Simulation summary

According to HSE06 hybrid DFT, the oxygen–gold complex (O$_{i}$–Au$_{Si}$) in diamond cubic Si in Fd$\bar{3}$m (ground-state configuration in each charge state) has a CTL (+1/0) referenced to the valence band edge, cell volume changed hydrostatically by -1.5% of 0.302 eV, a CTL (+1/0) referenced to the valence band edge, cell volume changed hydrostatically by +1.5% of 0.300 eV, an E$_v$-referenced +1/0 charge-state transition energy at -2% biaxial strain in the (001) plane, most favourable orientation of 0.305 eV, an E$_v$-referenced +1/0 charge-state transition energy at +2% biaxial strain in the (001) plane, most favourable orientation of 0.155 eV, a defect level E(+1/0) − E$_v$ in the most stable orientation, uniaxially stressed along [110] to -1% strain of 0.294 eV and a defect level E(+1/0) − E$_v$ in the most stable orientation, uniaxially stressed along [110] to +1% strain of 0.272 eV.

At the HSE06 hybrid DFT level, the nitrogen–hafnium complex (NO–HfLa) in A-type La$_2$O$_3$ (ground-state configuration in each charge state) (remark: the supercell may bias an open shell's anisotropy; its two charges lie on unlike sites or axes; not checked against measurements) shows a CTL (+3/0) referenced to the valence band edge, cell volume changed hydrostatically by -1.5% of 2.062 eV, a CTL (+3/0) referenced to the valence band edge, cell volume changed hydrostatically by +1.5% of 2.109 eV, a Fermi level above E$_V$ at which the stable charge state changes between +3 and 0, with -2% biaxial strain in the (001) plane of 1.967 eV, a Fermi level above E$_V$ at which the stable charge state changes between +3 and 0, with +2% biaxial strain in the (001) plane of 2.107 eV, a defect level E(+3/0) − E$_v$ in the most stable orientation, uniaxially stressed along [100] to -1% strain of 2.049 eV and a defect level E(+3/0) − E$_v$ in the most stable orientation, uniaxially stressed along [100] to +1% strain of 2.084 eV.

According to HSE06 hybrid DFT, Ga on As's site next to S on As's site in zinc-blende GaAs in F-43m (in its lowest form at each charge) (remark: the spin is unsure) has a CTL (+1/0) referenced to the valence band edge, cell volume changed hydrostatically by -1.5% of 0.229 eV, a CTL (+1/0) referenced to the valence band edge, cell volume changed hydrostatically by +1.5% of 0.241 eV, an E$_v$-referenced +1/0 charge-state transition energy at -2% biaxial strain in the (001) plane, most favourable orientation of 0.132 eV, an E$_v$-referenced +1/0 charge-state transition energy at +2% biaxial strain in the (001) plane, most favourable orientation of 0.094 eV, a defect level E(+1/0) − E$_v$ in the most stable orientation, uniaxially stressed along [110] to -1% strain of 0.155 eV and a defect level E(+1/0) − E$_v$ in the most stable orientation, uniaxially stressed along [110] to +1% strain of 0.211 eV.

At the HSE06 hybrid DFT level, the lithium–beryllium complex (LiGa–BeGa) in monoclinic Ga$_2$O$_3$ (ground-state configuration in each charge state) (remark: the supercell may bias an open shell's anisotropy; not checked against measurements) shows a CTL (-1/-2) referenced to the valence band edge, cell volume changed hydrostatically by -1.5% of 1.834 eV, a CTL (-1/-2) referenced to the valence band edge, cell volume changed hydrostatically by +1.5% of 1.935 eV, a Fermi level above E$_V$ at which the stable charge state changes between -1 and -2, with -2% biaxial strain in the (001) plane of 1.882 eV, a Fermi level above E$_V$ at which the stable charge state changes between -1 and -2, with +2% biaxial strain in the (001) plane of 1.818 eV, a CTL (-1/-2) referenced to the valence band edge at -1% strain, uniaxial loading along [100] of 1.914 eV and a CTL (-1/-2) referenced to the valence band edge at +1% strain, uniaxial loading along [100] of 1.854 eV.